{"compound": "hexagonal SrPt2Cu3", "space_group": "P6/mmm, #191", "method": "r²SCAN", "d_NN(Pt–Cu) [Å]": 2.58, "d_NN(Sr–Pt) [Å]": 3.07}
{"compound": "orthorhombic Sc11Zn4Al9", "space_group": "Cmmm, #65", "method": "r²SCAN", "d_NN(Sc–Zn) [Å]": 2.71, "d_NN(Zn–Al) [Å]": 2.74, "d_NN(Sc–Al) [Å]": 2.94}
{"compound": "orthorhombic La2Ni9Sb", "space_group": "Cmmm, #65", "method": "r²SCAN", "d_NN(Ni–Ni) [Å]": 2.42, "d_NN(Ni–Sb) [Å]": 2.52, "d_NN(La–Ni) [Å]": 2.83}
{"compound": "monoclinic Ag5AuTe3", "space_group": "C2/c, #15", "method": "r²SCAN", "d_NN(Ag–Te) [Å]": 2.85, "d_NN(Au–Te) [Å]": 2.88}
{"compound": "monoclinic Sc2Co2Sn2C", "space_group": "C2/m, #12", "method": "r²SCAN", "d_NN(Co–C) [Å]": 1.78, "d_NN(Sc–C) [Å]": 2.36, "d_NN(Co–Sn) [Å]": 2.55}
{"compound": "cubic LaPdCu4", "space_group": "F-43m, #216", "method": "r²SCAN", "d_NN(Cu–Cu) [Å]": 2.50, "d_NN(Pd–Cu) [Å]": 2.97, "d_NN(La–Cu) [Å]": 2.98}
{"compound": "monoclinic NaEu3(SO4)4", "space_group": "Pm, #6", "method": "r²SCAN", "d_NN(S–O) [Å]": 1.45, "d_NN(Eu–O) [Å]": 2.41, "d_NN(Na–O) [Å]": 2.43}
{"compound": "orthorhombic Na3PtSb2", "space_group": "Immm, #71", "method": "r²SCAN+rVV10", "d_NN(Pt–Sb) [Å]": 2.67, "d_NN(Na–Pt) [Å]": 3.11, "d_NN(Na–Sb) [Å]": 3.20}
{"compound": "cubic Hf2Ir6B", "space_group": "Fm-3m, #225", "method": "r²SCAN", "d_NN(Ir–B) [Å]": 2.07, "d_NN(Hf–Ir) [Å]": 2.85}
{"compound": "Ba3Zn8Al3", "space_group": "Immm", "method": "r²SCAN", "d_NN(Zn–Zn) [Å]": 2.57, "d_NN(Zn–Al) [Å]": 2.64, "d_NN(Ba–Zn) [Å]": 3.36}
{"compound": "monoclinic Cs2RbInCl4", "space_group": "P2/m, #10", "method": "r²SCAN+rVV10", "d_NN(In–Cl) [Å]": 3.22, "d_NN(Rb–Cl) [Å]": 3.26, "d_NN(Cs–Cl) [Å]": 3.42}
{"compound": "orthorhombic Ba2GaAsTe5", "space_group": "Cmc2_1, #36", "method": "r²SCAN+rVV10", "d_NN(Ga–Te) [Å]": 2.60, "d_NN(As–Te) [Å]": 2.67, "d_NN(Ba–Te) [Å]": 3.43}
{"compound": "triclinic ZnAl2Te2Se2", "space_group": "P1, #1", "method": "r²SCAN+rVV10", "d_NN(Al–Se) [Å]": 2.41, "d_NN(Zn–Se) [Å]": 2.48, "d_NN(Al–Te) [Å]": 2.61}
{"compound": "monoclinic K2Ni2US4", "space_group": "C2/m, #12", "method": "r²SCAN", "d_NN(Ni–S) [Å]": 2.29, "d_NN(U–S) [Å]": 2.67, "d_NN(K–S) [Å]": 3.16}
{"compound": "orthorhombic Ti4AuZn3", "space_group": "Pmma, #51", "method": "r²SCAN", "d_NN(Ti–Zn) [Å]": 2.78, "d_NN(Au–Zn) [Å]": 2.80}
{"compound": "Fr2OsBrClF4", "space_group": "Fmm2", "method": "r²SCAN", "d_NN(Os–F) [Å]": 1.91, "d_NN(Os–Cl) [Å]": 2.35, "d_NN(Os–Br) [Å]": 2.50, "d_NN(Fr–F) [Å]": 3.31}